Computed values

| crystal | case | method | remark | peak cross-section of the O K-edge absorption (1st of 3 peaks) [Mb] | peak cross-section of the O K-edge absorption (2nd of 3 peaks) [Mb] | peak cross-section of the O K-edge absorption (3rd of 3 peaks) [Mb] |
|---|---|---|---|---|---|---|
| amorphous In-Zn oxide (In:Zn = 1:2) | O atom (neighbours Zn at 1.94 Å (which has 4 O), Zn at 2.05 Å (5 O), In at 2.18 Å (5 O), In at 2.24 Å (6 O)), defect-free, quenched sample 5, 1 eV broadening, energy scale calibrated to ZnO's measured peak | LAK with a full core hole on r2SCAN geometries | not checked against measurements; a learned potential made the glass | 1.02 | 0.90 | 0.33 |